Q: What does DFT (LDA) give for wz-GaN with a cation-site Y concentration of 16.7% (0 GPa, one Ga₄₀Y₈N₄₈ quasirandom supercell, spatially uniform +P to −P switching through P6_3/mmc)?
A: The spontaneous polarization P_s (half the switched charge along c) is 122.7 μC/cm².

Task: estimate the DFT-r2SCAN result for wz-Al₀.₆₇Sc₀.₃₃N with a cation-site B concentration of 16.7% ((0001) layer under equibiaxial strain of +1%, one Al₂₄Sc₁₆B₈N₄₈ special quasi-random cell, domain-wall-free polarity inversion through the h-BN-like layered structure).
Answer: spontaneous polarization P_s (half the switched charge along c) 95.3 μC/cm²

Task: estimate the DFT-r2SCAN result for wurtzite GaN with compensating vacancies on 4.17% of the cation sites and compensating vacancies on 4.17% of the N sites (stress-free, Ga46N46 cell, uniform polarization reversal through the layered hexagonal structure).
Answer: spontaneous polarization P_s (half the switched charge along c) 121.2 μC/cm²

Q: What does DFT-r2SCAN give for wz-GaN with a cation-site B concentration of 4.17% ((0001) layer under equibiaxial strain of -3%, one Ga₄₆B₂N₄₈ special quasi-random cell, domain-wall-free polarity inversion through the h-BN-like layered structure)?
A: The spontaneous polarization P_s (half the switched charge along c) is 148.5 μC/cm².